DFT results

compound & symmetry & case & method & remark & work function [eV] \\
\hline
rhombohedral Sb$_{2}$S$_{2}$Te & R3m & sheet, 3 layers & r2SCAN+D3(BJ) & doubtful & 3.98 \\
tetragonal TiIrCoAl & P4mm & (110)-oriented surface, 6.4 Å film & HSE06 hybrid DFT & - & 4.91 \\